First-principles data

Compound & Symmetry & Case & Functional & Remark & Result & experimental value \\
\hline
tetragonal ZnAl$_2$Se$_4$ & No. 111 & - & HISS & - & calculated E$_{gap}$ 3.60 eV & ZnAl2Se4 (I-4): band gap = 3.68 eV (single crystal, 10 K, direct, from A exciton series limit, E||c, excitonic reflection spectra) \\
Ca4PBiBrCl & P2/m & - & WC & - & harmonic mean of the directional hole effective masses 0.389 m_0 & - \\
orthorhombic Ag$_3$In & No. 25 & - & SCAN & doubtful: the cells may differ in a second way, such as a distortion that only some of them made, so their differences needn't come from the stated change & mean Fermi velocity ⟨v$_F$⟩ 10.61 10⁵ m/s & - \\
orthorhombic SiGeS$_2$Se$_2$ & No. 74 & - & rev-vdW-DF2 & doubtful & harmonic mean of the directional hole effective masses 1.081 m_0 & - \\
monoclinic BaCuYSe$_3$ & No. 11 & same cell size and shape as BaCuBiSe$_3$ & HSE & - & calculated min. direct gap 1.566 eV & - \\
tetragonal MgY$_2$ScN & No. 123 & - & HSE12s & - & calculated E$_{gap}$ 0.00 eV & - \\
rock-salt ScN & Fm-3m & +4.5% uniaxial strain along [111] & SOGGA & - & near-Fermi-level density of states (DOS, window half-width ≈ 0.2 eV) 0.036 states/eV per atom; E$_{strained}$ − E$_{unstrained}$ 27.68 meV atom⁻¹; applied uniaxial stress (σ > 0 for tension) 18.09 GPa & - \\
tetragonal RuWO$_5$ & No. 107 & - & HSE & - & calculated E$_{gap}$ 0.00 eV & - \\
orthorhombic Li$_2$SbTe & No. 38 & - & rev-vdW-DF2 & - & E$_f$ -0.44 eV per atom & - \\
trigonal In$_2$B$_2$PSb$_3$ & No. 156 & - & r²SCAN & without LO-TO splitting & highest Γ-point phonon frequency 633 cm-1 & - \\
NaCdAs & P-6m2 & - & GGA-PBEsol & - & C33 34.17 GPa; C44 1.25 GPa; Poisson's ratio from the Hill-averaged bulk and shear moduli 0.379 & - \\
trigonal GaAl$_3$N$_3$As & No. 156 & (0001) in-plane biaxial strain of -2.4% & HSE & - & calculated E$_{gap}$ 0.00 eV & - \\
rhombohedral CoNiSn$_4$ & No. 166 & - & PET-OMat-S (machine-learned potential) & - & C44 38.85 GPa; Poisson's ratio from the Hill-averaged bulk and shear moduli 0.331; polycrystalline longitudinal sound velocity 3.942 km s⁻¹; speed of sound (shear waves, polycrystal) 1.981 km s⁻¹; elastic Debye temperature θ$_D$ 243.1 K & - \\
tetragonal Mg$_2$AgInSe$_4$ & No. 121 & (100) in-plane biaxial strain of +1.5%, no out-of-plane cell relaxation & HSE & - & lowest q = 0 optical phonon frequency ν$_{opt}$ (minus sign if imaginary) 51.31 cm-1 & - \\
tetragonal K$_2$SeCl$_4$ & No. 139 & - & GGA-PBEsol & - & static dielectric constant ε$_0$ 7.1 & - \\
monoclinic V$_5$Ni & No. 10 & (001) in-plane biaxial strain of +0.5% & r²SCAN & - & lattice parameter a 3.011 Å; unit-cell parameter b 4.201 Å; lattice parameter c 6.233 Å; mass density 6.800 g/cm³; mean NN distance 2.501 Å; shortest center-to-vertex distance in the Ni coordination polyhedron 2.501 Å & - \\
trigonal BaOsRuO$_6$ & No. 149 & - & PBEsol+SOC & - & near-Fermi-level density of states (DOS, window half-width ≈ 0.2 eV) 0.541 states/eV per atom; largest atomic spin magnetic moment 0.000 Bohr magnetons & - \\
monoclinic TiNb$_5$ & No. 12 & - & GGA-PBEsol & - & B$_0$ 169 GPa & - \\
monoclinic SrLa$_2$F$_8$ & No. 12 & - & vdW-DF-cx & doubtful & harmonic mean of the directional hole effective masses 1.944 m_0 & - \\
monoclinic InAl$_4$BiSb$_4$ & No. 8 & - & r²SCAN & - & E$_f$ -0.21 eV per atom & - \\
rhombohedral CaSnSe$_2$ & No. 166 & - & GGA-PBEsol & without LO-TO splitting & highest Γ-point phonon frequency 204 cm-1 & - \\
tetragonal AlPSe$_4$ & No. 82 & - & GGA-PBEsol & - & Hill shear modulus 13.87 GPa; Young's modulus (Voigt–Reuss–Hill average) 34.23 GPa; C11 38.46 GPa; C12 2.61 GPa; C13 20.87 GPa & - \\
β1-Cu$_3$Al & No. 225 & - & PET-OMat-S (machine-learned potential) & - & lowest q = 0 optical phonon frequency ν$_{opt}$ (minus sign if imaginary) 155.1 cm-1 & - \\
hexagonal Ti$_6$SnSb$_2$ & No. 189 & - & SevenNet-l3i5 (machine-learned potential) & doubtful: it relaxed to a cell whose proportions differ from the given one's by over 8% & lowest q = 0 optical phonon frequency ν$_{opt}$ (minus sign if imaginary) 60.41 cm-1 & - \\